* aluminum antimonate in C2/m: DFT (r2SCAN) formation energy per atom -2.26 eV/atom
* CuSrS2 (001) surface in Cmcm, d_slab = 4.5 Å: hybrid DFT (HSE06) computed minimum direct energy gap 1.271 eV
* NiPt2Fe9 in P4/mmm, neutral vacancy on the Fe sublattice (VFe) (site 1 of 4), 48-site supercell, all Δμ = 0 relative to the elemental phases: PET-OMat-S (machine-learned potential) formation energy 1.47 eV
* In4Ga3PAs6 in P1: DFT (r2SCAN) length of lattice vector a 4.158 Å, cell length b 7.206 Å, c 12.52 Å
* MgRa2F6 in I4/mmm, neutral vacancy on the Ra sublattice (VRa), 45-atom host supercell: DD-RSH-CAM (remark: doubtful: the run may have ended in a false, metastable or unconverged electronic or spin state) computed largest energy gap near the Fermi level 7.254 eV, computed E_LUMO − E_HOMO 0.000 eV
* BNbO4 in F-43m: DFT (PBEsol) (remark: doubtful) orientationally averaged effective hole mass (harmonic average) 2.060 m₀
* BaCaF2 in R-3m, (11-20) surface, 10.9 Å film: SevenNet-l3i5+D3(BJ) (machine-learned potential) surface energy per unit area 0.34 J/m2
* NbLa6O12 in R-3, Se substitutional on O (SeO) (next to 4 La), x_Se = 8.33%: r²SCAN+SOC density of states within about 0.4 eV of the Fermi energy 0.212 states/eV per atom
* Nb3VTe8 in R-3m: HSE06+D3(BJ) (remark: not the ground state) computed Eg 0.00 eV
* TiHf3O8 in Pm, N substitutional on O (NO) (site 4 of 8), site fraction 1/32: hybrid DFT (HSE06) computed largest energy gap near the Fermi level 2.378 eV, computed E_LUMO − E_HOMO 2.378 eV, net spin magnetisation per cell 1 μB, largest atomic spin magnetic moment 0.705 μB
* YSeF in P63/mmc, (10-10) surface, 10.5 Å film: HISS+SOC ionisation energy 7.20 eV
* Mg2YAu in Cmcm, (010) surface, 15.2 Å film: hybrid DFT (HSE06) (remark: doubtful: it includes the strain energy of another functional's geometry) surface energy per unit area 0.99 J/m2